Within BEEF-vdW, Al substituting for Ga (site 2 of 3) in Sr2Pt3AuGa4 (C222) (1 in 12) (remark: doubtful: it includes the strain energy of another functional's geometry) is found to have a substitution energy of -0.27 eV.
Si_{Ga} in CaAg3Ga2 (P6/mmm) (1 out of 12) was studied in PBEsol, where its substitution energy equals 0.43 eV.
Within SevenNet-0 (machine-learned potential), Zn_{Ir} in A15 V3Ir (Pm-3n) (1 out of 8) is found to have a substitution energy of 1.54 eV.
Sn_{Ga} in BaMgGa (P4/nmm) (1 out of 8) was studied in optPBE-vdW, where its substitution energy equals -0.70 eV.